Computed values

Within r2SCAN, A15 SnV3 in Pm-3n (-1.5% biaxial strain in the (111) plane, other dimensions held) (remark: doubtful: the average over energy may be far from the value at the Fermi level itself, and can even change the other way) is found to have a D(E) averaged from about 0.2 eV below to about 0.2 eV above E_F of 1.406 states/eV per atom.